Simulation summary

At the PBEsol level, a Ti substitutional on Sc in SrScSb (space group No. 139) (1 in 10) (remark: doubtful: the cells may be in different spin or electronic states, so their differences needn't come from the stated change) shows a substitution energy E_sub of 0.55 eV.

At the r²SCAN level, the (10-10) surface of YPt2Al (space group P63/mmc) (3.7 Å film) shows a DOS near E_F (about ±0.2 eV) of 0.512 states/eV per atom.

At the MACE-MPA-0 (machine-learned potential) level, the (010) surface of Fe2Hf3Si4 (space group No. 12) (5.8 Å film) shows an E_surf of 2.05 J/m2.

According to r2SCAN+D3(BJ), Ge substituting for Al in AlSBr (space group C2/m) (1 in 12) has an a of 13.98 angstrom, a b-axis length of 3.722 angstrom, a length of lattice vector c of 6.703 angstrom, an average bond length at the dopant site (4 nearest neighbors) of 2.432 angstrom and a change in cell volume per atom of 0.591 %.

According to HSEsol, the (100) surface of Sr2Fe2OSe2F2 (space group I4/mmm) (6.0 Å film) (remark: doubtful: the result may owe much to the strain of another method's geometry) has a total magnetic moment per atom of 0.82 μB per atom.

According to r²SCAN, RbAg2Cl3 (space group No. 71) has a volume of 26.7 Å3/atom.

According to PBEsol, a neutral vacancy on the Zr sublattice (next to 7 Cu) in Zr4CoCu3 (space group No. 25) (32-atom cell) has a DOS near E_F (about ±0.4 eV) of 0.981 states/eV per atom.

According to PBEsol+DMFT, Zr2Ru3NiGe3 (space group Amm2) has a largest lasting magnetic moment of any d shell in the paramagnetic regime of 0.144 μB, a largest instantaneous d-shell magnetic moment of 1.489 μB and a QP mass enhancement of 1.189.

At the HSE06 level, the (11-20) surface of Y2CN2O2 (space group No. 164) (3.7 Å film) shows a calculated minimum direct band gap of 4.602 eV.

According to r2SCAN+D3(BJ), CdI2-type TiTe2 has an a of 3.775 angstrom and a length of lattice vector c of 6.567 angstrom. Experiment gives it a = 3.778 Å (CdI2 type).

At the SCAN+rVV10 level, the (101) surface of MgTi (space group No. 129) (8.2 Å film) shows a work function of 3.67 eV.

At the PBEsol level, Tl substituting for In in Mg7In2Ga2 (space group C2/m) (1 in 6) shows a substitution energy E_sub of 0.08 eV.